Computed values

Task: estimate the r²SCAN result for RhPtCu6 (P4/mmm, No. 123).
Answer: volume-normalised absorption cross-section of a small spherical particle in water over 400–700 nm 17 μm²/μm³ and volume-normalised absorption cross-section of a small spherical particle in water over 700–1350 nm 4.5 μm²/μm³

Task: estimate the r²SCAN+U result for Ni(O2)F (C222_1, No. 20).
Answer: volume-normalised absorption cross-section of a small spherical particle in water over 400–700 nm 14 μm²/μm³ and volume-normalised absorption cross-section of a small spherical particle in water over 700–1350 nm 24 μm²/μm³